At the GW (G0W0@PBE) level, trigonal HfSn<sub>4</sub>S<sub>4</sub>Se<sub>6</sub> (#156) (biaxially strained by +2% in the (0001) plane) shows a theoretical lowest direct band-gap energy E<sub>dir</sub> of 1.613 eV and a median optical excitation energy of 5.187 eV.
According to DD-r²SCANH, rutile tin dioxide (#136) (sheared by +1.5% between the [110] and [001] axes) has a theoretical lowest direct band-gap energy E<sub>dir</sub> of 3.854 eV. In the lab, SnO2 (P42/mnm) shows a band gap of 3.6 eV (n-type).
According to HSE06, tetragonal Zn<sub>2</sub>GeTe<sub>4</sub> (#121) has a theoretical lowest direct band-gap energy E<sub>dir</sub> of 1.687 eV.
At the DD-RSH-CAM level, ThCs2Br6 (Fm-3m) shows a theoretical lowest direct band-gap energy E<sub>dir</sub> of 7.030 eV.